Compound & Symmetry & Case & Functional & Remark & Enthalpy of formation [eV atom⁻¹] & lab value \\
\hline
TaVSn2Se8 & P-1, no. 2 & - & optB86b-vdW & doubtful: it includes the strain energy of another functional's geometry & -0.50 & - \\
Cr3PtN & P-4m2, no. 115 & - & DFT-HSE06 & doubtful: it includes the strain energy of another functional's geometry & -0.37 & - \\
SrAu5Zn & I-4m2, no. 119 & - & PET-MAD-S 1.6 (machine-learned potential) & - & -0.45 & - \\
Pb3S2Te & P-3m1, no. 164 & P3m1 order with 17% unlike pairs & mBEEF & doubtful: it includes the strain energy of another functional's geometry & -0.49 & - \\
BaCa2Sn & Cmcm & - & r²SCAN-L & doubtful: it includes the strain energy of another functional's geometry & -0.52 & - \\
Ni2Cu & Immm, no. 71 & - & DFT (LDA) & - & 0.04 & - \\
Ti2ZrRuN4 & P-6m2 & - & SevenNet-l3i5 (machine-learned potential) & - & -0.92 & - \\
NbO & P4/nmm & - & DFT-HSE06 & doubtful: it includes the strain energy of another functional's geometry & -1.80 & NbO (Pm-3m): formation enthalpy -2.103 eV/atom (298 K) \\
Be3HgZn3Te7 & R3m, no. 160 & - & DFT-PBEsol & - & -0.29 & - \\
BaTlO3 & Pm-3m, no. 221 & - & DFT (LDA) & - & -1.69 & - \\
Fe4Si3Ge5 & C2 & - & DFT-r2SCAN & doubtful: it includes the strain energy of another functional's geometry & 0.13 & - \\
Sn5Si10C & P3m1, no. 156 & - & DFT-HSE06 & doubtful: it includes the strain energy of another functional's geometry & 0.30 & - \\
MgPb4S4Se & R3m, no. 160 & - & DFT-PBEsol & - & -0.69 & - \\
ZrRuCoGa & F-43m, no. 216 & - & vdW-DF2 & doubtful: it includes the strain energy of another functional's geometry & -0.30 & - \\
VFeCo6 & P-6m2, no. 187 & - & r²SCAN-L & doubtful: it includes the strain energy of another functional's geometry & 0.00 & - \\
CuSnSb & F-43m, no. 216 & - & PET-OMAD-S (machine-learned potential) & - & 0.04 & - \\
Cd2BO3F & R-3c & - & DFT-HSE06 & - & -1.86 & - \\
RuSbP & Pmn21 & - & rSCAN & - & -0.41 & - \\
CsKPH5 & Cm, no. 8 & - & DFT-HSE06 & - & -0.07 & - \\
CrAl2Mo2C5 & R3m, no. 160 & - & SCAN+rVV10 & doubtful: it includes the strain energy of another functional's geometry & 0.19 & - \\
LiZrIrSn & P-43m, no. 215 & - & DFT-PBEsol & - & -0.53 & - \\
Ti4MnSe8 & R-3m, no. 166 & - & DFT-r2SCAN & doubtful & -1.26 & - \\
ScCsMo2O8 & P-3m1 & - & SCAN & doubtful: it includes the strain energy of another functional's geometry & -2.65 & - \\
YRu2GeP & I4mm & - & DFT-HSE06 & - & -1.09 & - \\
Sr2CdSeO6 & Fm-3m, no. 225 & - & DFT-PBEsol & - & -1.78 & - \\
KNaCu2C4 & P4/mmm, no. 123 & - & SevenNet-0 (machine-learned potential) & - & 0.25 & - \\
RbMg3CdP3 & Pmm2, no. 25 & - & mBEEF & - & -0.66 & - \\
CdBe3Se2Te2 & R3m & - & DFT-r2SCAN & - & -0.61 & - \\
HfTi2PdNi3P4 & Pm, no. 6 & - & DFT-r2SCAN & - & -1.01 & - \\
CsKP3 & Fmmm & - & MS-PBEl & doubtful: it includes the strain energy of another functional's geometry & -0.49 & - \\
Al7PBi2Sb4 & R3m, no. 160 & - & DFT-PBEsol & - & -0.06 & - \\
Na2MgGeS4 & I-42m, no. 121 & - & DFT-r2SCAN & - & -1.16 & - \\